Fe3Co4Sn in P4/mmm, on the lattice of Fe3Co4Ge | TM | total magnetic moment per atom 1.8 Bohr magnetons per atom
YGaN2 in P-3m1 | r2SCAN meta-GGA | theoretical minimum vertical band gap 1.026 eV